cubic Tl6Zr (Fm-3m) by HSE06 hybrid DFT -> bulk modulus B0 46 GPa
orthorhombic GaIn2N3 (Immm) by PET-MAD-S 1.6 (machine-learned potential) -> bulk modulus B0 202 GPa
hexagonal InSb (P63/mmc) by DFT (PBEsol) -> bulk modulus B0 54 GPa; vs expt.: InSb (zincblende, F-43m): bulk modulus = 47.4 GPa
YInN2 (C2/m) by SevenNet-l3i5+D3(BJ) (machine-learned potential) -> bulk modulus B0 160 GPa